1. orthorhombic ScAl2N3 (Cmc2_1): r2SCAN, of the electrons alone, at long wavelengths birefringence 0.062, real part of the refractive index 2.240
2. hexagonal BaO (P6_3/mmc): r2SCAN, of the electrons alone, at long wavelengths birefringence 0.016, real part of the refractive index 1.855 [observed: BaO (Fm-3m): refractive index 1.883 (extrapolated to infinite wavelength)]